DFT results

The (111) surface of YPd3S4 in Pm-3n (ending in Y over Pd3S4) was studied in DFT-r2SCAN, where its work function equals 4.1 eV.
Within DFT-r2SCAN, a (10$\bar{1}$1) slab of MgOSc$_{2}$ in R$\bar{3}$m, No. 166 (Mg termination above Sc) is found to have a work function of 3.5 eV.
Within r2SCAN+rVV10, a (110) slab of Cs$_{9}$GaO$_{4}$ in I4/mcm, No. 140 (Cs termination above 4 Cs) is found to have a work function of 2.1 eV.
A (10$\bar{1}$0) slab of P$_{4}$Ru$_{6}$Sc in P$\bar{6}$m2, No. 187 (a half-occupied layer of Ru termination above 2 P) was studied in DFT-r2SCAN, where its work function equals 4.4 eV.